DFT results

[r²SCAN+rVV10] amorphous HfO2 with 6.7 OH per nm², after adsorbing 0.8 HF per nm², 1.20 nm² cell (remark: a rebuilt layer, which a real surface needn't reach; one patch of a glass that a learned potential made): mean Bader charge before the modification (surface Hf bonded to 1 F of the added atoms) = 2.74 e, mean Bader charge after the modification (surface Hf bonded to 1 F of the added atoms) = 2.78 e, mean length of the intact back bonds to O before the modification (surface Hf bonded to 1 F of the added atoms) = 2.148 Å, mean length of the intact back bonds to O after the modification (surface Hf bonded to 1 F of the added atoms) = 2.161 Å